Calculations on calcium on the indium site (CaIn) in indium monoarsenide ([defect] = 1×10²⁰ cm⁻³, q = -1, ignoring scattering from mobile carriers) with PBEsol (partly with r²SCAN force constants) + T-matrix and Boltzmann transport (remark: the same calculation in r2SCAN missed its lab check on dopants that give free carriers; the defect's scattering is probably a little low; the host's gap nearly or wholly closes in this functional) yield a κ_lat(200 K) of 13.2 W/(m K), a κ_lat(400 K) of 7.49 W/(m K) and a κ_lat(600 K) of 5.18 W/(m K).
Calculations on O on P's site in zinc-blende AlP in F-43m (charge -1, O relaxed off the site, no free-carrier scattering, 1e20 defects/cm³) with r²SCAN + T-matrix and Boltzmann transport (remark: this method missed its lab check on dopants that give free carriers; the defect's scattering is probably a little low) yield a κ_lat(200 K) of 70.0 W/(m K), a κ_lat(400 K) of 39.4 W/(m K) and a κ_lat(600 K) of 28.4 W/(m K).
Calculations on sulfur on the nitrogen site (SN) in β-trisilicon tetranitride in P6_3/m, #176 (isotropic average, 1 × 10²⁰ cm⁻³ defects of charge +1 at the N(2c) site on the C3 axis, excluding scattering by free carriers) with PBEsol (partly with r²SCAN force constants) + T-matrix and Boltzmann transport (remark: the same calculation in r2SCAN missed its lab check on dopants that give free carriers; the defect's scattering is probably a little low; this method makes the pure crystal's conductivity far too high) yield a κ_lat(200 K) of 151 W/(m K), a κ_lat(400 K) of 74.9 W/(m K) and a κ_lat(600 K) of 50.2 W/(m K).
Calculations on the C vacancy in diamond (carbon) ([defect] = 1×10²⁰ cm⁻³, q = +2, ignoring scattering from mobile carriers) with PBEsol (partly with r²SCAN force constants) + T-matrix and Boltzmann transport (remark: the same calculation in r2SCAN missed its lab check on dopants that give free carriers; from a small supercell, whose images affect the defect strongly; a lower structure may have been missed; this charge state may not be the stable one) yield a κ_lat(200 K) of 1280 W/(m K), a κ_lat(400 K) of 488 W/(m K) and a κ_lat(600 K) of 387 W/(m K).